Computed values

At the transition-state theory on ωB97M-V//r²SCAN+rVV10 level, (benzene)(1,3-cyclohexadiene)ruthenium adsorbed on a full inhibitor layer of (dimethylamino)trimethylsilane (bound by SiMe3(NMe2) + H* → SiC3H9* + C2H7N; 2.8 per nm²), less one molecule per cell, on amorphous SiO2 surface with an OH density of 4.1 nm⁻² (1.45 nm² cell, gas at 10 Pa) (remark: not checked against measurements; one patch of a glass that a learned potential made; the slab has a lower form; with estimated vibrations) shows a lg θ_eq for molecular adsorption at 250 °C, with no reactions considered of -7.0.